Computed values

| crystal | symmetry | system | functional | result |
|---|---|---|---|---|
| Nb5Te4 | I4/m | - | LAK | near-Fermi-level density of states (DOS, window half-width ≈ 0.2 eV) 0.555 states/eV per atom |
| CSi3 | P3m1 | - | PBE | density 2.690 g/cm3; average nearest-neighbor distance ⟨dNN⟩ 2.034 Å; cell parameter a 3.409 Å; lattice constant c 5.904 Å; average C-site bond length (4 nearest neighbors) 2.013 Å |
| VNbO4 | I-4m2 | spins alternating (001) planes | PBEsol | atomic volume 11.9 Å³/atom |
| ScLuTa2O8 | P2 | -1.5% uniaxial strain along [001] | PBE | maximum distance from O to its first-shell neighbors 2.308 Å; mean lateral strain ε_lat 0.476 % |